First-principles data

Rb₂SCl₄ (No. 139) by r2SCAN+rVV10 => ΔEf -1.41 eV/atom
AsTeF (P21) by r2SCAN+rVV10 => computed Eg (direct) 0.87 eV
chalcopyrite ZnGeSb2 (I-42d), temperature: 300 by Boltzmann equation in PET-MAD, on a structure that the potential relaxed and DFT didn't => mean phonon thermal conductivity κph at room temperature from the Peierls-Boltzmann equation with a learned interatomic potential 17.71 W m-1 K-1, largest eigenvalue of the κl tensor at room temperature (MLIP + BTE) 17.94 W m-1 K-1, lattice contribution to the thermal conductivity at room temperature, minimized over direction (Boltzmann equation, ML interatomic potential) 17.23 W m-1 K-1, lattice thermal conductivity anisotropy ratio κ_max/κ_min at room temperature (BTE, machine-learned potential) 1.04, average lattice thermal conductivity without isotope scattering at room temperature from the Boltzmann transport equation with a machine-learned interatomic potential 18.13 W m-1 K-1, MLIP-BTE average phonon linewidth normalized by frequency at room temperature 0.64 %
CdAlSbSe (No. 9) by r2SCAN+rVV10 => incompressibility 53 GPa
La₂I₃Br₂ (No. 11) by r2SCAN+D4 (remark: the magnetic order is undecided) => largest site-resolved magnetic moment 0.19 μB, magnetic polarization J 0.00 T, energy by which FM order is favored over the best competing order -1 meV per magnetic atom
AuMoN (No. 162) by r2SCAN => atomic volume 13.0 A^3/atom
ordered Sc₀.₅In₀.₅N (No. 164), no spin by r2SCAN => ΔEf -1.04 eV/atom
(110)-oriented Y₂Rh₃AuZn₂ surface (No. 123) by r2SCAN+rVV10 => surface energy per unit area 1.32 J m⁻²
Ti₂Nb₇MoTe₁₆ (No. 187) by r2SCAN => theoretical density 7.07 g/cm3, energy relative to competing phases 14 meV per atom, atomisation energy per atom 4.29 eV/atom, total DOS at the Fermi energy 0.27 per eV per atom
Mn₂Ga₆P (No. 123) by r2SCAN => theoretical density 4.87 g/cm3, energy relative to competing phases 402 meV per atom, atomisation energy per atom 2.83 eV/atom, total DOS at the Fermi energy 0.30 per eV per atom
(101̄7)-oriented Ba₃Mn₂As₂Te₂ surface (No. 166) by r2SCAN+rVV10 => surface energy per unit area 0.41 J m⁻²
TlBiSe2 (R-3m), (0001) surface by r2SCAN+rVV10 => E_vac − E_VBM 4.31 eV